At the r2SCAN molecular dynamics level, the recoil ejection of AlF from the surface of surface obtained by adding 6.7 F atoms per nm² to bare Al(110) (kick along the outward normal to the group AlF as a whole with ligands that it shared with its neighbours, which has 7 Al-Al and 1 F-Al bonds to the surface and whose Al lies 3.85 Å below the highest atom, 0.90 nm² cell at 0 K) (remark: not checked against measurements) shows an estimated outward kinetic energy of the ejected AlF after a recoil of 4.446 eV of 0.09 eV, an estimated outward kinetic energy of the ejected AlF after a recoil of 4.627 eV of 0.14 eV, an estimated outward kinetic energy of the ejected AlF after a recoil of 5.121 eV of 0.26 eV, an estimated outward kinetic energy of the ejected AlF after a recoil of 5.684 eV of 0.50 eV and an estimated outward kinetic energy of the ejected AlF after a recoil of 6.139 eV of 0.82 eV. At the r2SCAN molecular dynamics level, the recoil ejection of AlF from the surface of rearranged form of amorphous Al2O3 with F, then modified (O replaced by 2 F: 0.9 per nm²) (kick away from the surface along its normal, on AlF as a whole incl. bridging ligands, 3 Al-O, 1 Al-F and 1 F-Al anchoring bonds, Al 3.95 Å below the topmost atom, 1.11 nm² cell, 0 K) (remark: not checked against measurements; a learned potential made the glass) shows an estimated outward kinetic energy of the ejected AlF after a recoil of 27.5 eV of 1.77 eV and an estimated outward kinetic energy of the ejected AlF after a recoil of 31.51 eV of 7.41 eV.